Calculated properties

When Hg3MgS4 (space group Amm2) is calculated with GGA-PBEsol, the bulk modulus is 59 GPa.
We ran r²SCAN on lanthanum scandium oxide (LaSc₃O₆) (space group Imm2, no. 44) ((010)-plane biaxial strain: +1%, cell clamped out of plane) and found that its mean distance to the nearest neighbour is 2.111 Å, its shortest distance from O to its first shell of neighbours is 2.094 Å and its longest distance from O to its first shell of neighbours is 2.239 Å.
Measurements on Ba0.5Sr0.5Nb2O6 (alloy, P4bm) find a smallest direct gap of 4.4 eV (photoelectrolysis quantum efficiency). When ordered Ba₀.₅Sr₀.₅Nb₂O₆ (space group P2/m, no. 10) is calculated with HSE, the calculated smallest direct gap is 4.552 eV.
We ran LDA on rubidium zinc hydride (Rb₂ZnH₄) (space group I4/mmm, no. 139) (remark: doubtful) and found that its hole mass (harmonic mean over directions) is 0.493 m_e.
When Tl5HF4 (space group C2/m) (on the lattice of Cs5HF4) is calculated with r²SCAN, the hole mass (harmonic mean over directions) is 0.928 m_e.
When H₄CdO₂F₂ (space group C2/m, no. 12) is calculated with RPA@r2SCAN, the energy of formation is -1.45 eV per atom.
We ran rVV10 on C₄H₂₄Cl₂N₈NiO₈Se₄ (space group P-1, no. 2) (lattice fixed to that of C₄H₂₄Cl₂N₈NiO₈S₄) and found that its calculated band gap is 1.10 eV.
We ran LDA on orthorhombic Zr₃N₄ (remark: doubtful: it includes the strain energy of another functional's geometry) and found that its energy of formation is -2.20 eV per atom.
When cesium aluminum fluoride (Cs₃AlF₆) (space group I4/mmm, no. 139) is calculated with GGA-PBEsol, the onset of strong absorption (10 per μm) is 7.290 eV, the reflectance at 589 nm is 5.033 %, the refractive index at 589 nm is 1.578, the extinction coefficient at 589 nm is 0.000, the refractive index at 193 nm is 1.813 and the extinction coefficient at 193 nm is 0.040.
We ran HSE on ordered Mg₀.₂₅Cd₀.₇₅O (space group Pmmm, no. 47) (-1.5% biaxial strain parallel to (001)) and found that its calculated band gap is 1.21 eV.
We ran PET-MAD-S 1.6 (machine-learned potential) on magnesium silver gallium telluride (MgAgGaTe₃) (space group Cm, no. 8) and found that its energy of formation is -0.57 eV per atom.
When ordered Sn₀.₅Ge₁.₅Pb₃ (space group I-4m2, no. 119) (+1.5% biaxial strain parallel to (001)) is calculated with GGA-PBEsol, the volume is 35.1 Å³ per atom.
When intermetallic MnPd₂Zn (space group Fm-3m, no. 225) is calculated with r²SCAN, the density of states within about 0.2 eV of the Fermi level is 0.494 states/eV per atom, the mean Fermi velocity is 6.069 10⁵ m/s, the spin polarisation near the Fermi level is -32.53 % and the largest spin moment on one atom is 4.041 μB.
When ordered PbS₀.₇₅Se₀.₂₅ (space group Pmm2, no. 25) is calculated with rev-vdW-DF2, the volume is 26.8 Å³ per atom.
When Sc₂Ge₂O₅ (space group P-3m1, no. 164) is calculated with GGA-PBEsol (remark: doubtful: it includes the strain energy of another functional's geometry), the energy of formation is -2.23 eV per atom.
We ran WC on alpha-B₂O₃ (+1.5% uniaxial strain parallel to [0001]) and found that its calculated smallest direct gap is 6.591 eV.